Simulation summary

r²SCAN run on Si0.5Ge0.5(100)-(2×1), with one H on each dimer atom, recoil ejection of H from the surface, kick along the outward normal to the H atom, which has 1 H-Ge bond to the surface and is outermost, 1.22 nm² cell at 0 K (remark: Bader's method divides the host's own bonds unreliably) finished: average Bader charge on the bonded Ge neighbours prior to recoil = 0.20 e